First-principles data

Fe3OF7 in Cc, No. 9 by r2SCAN+U => splitting between the top valence band and the next same-spin band 0.05 eV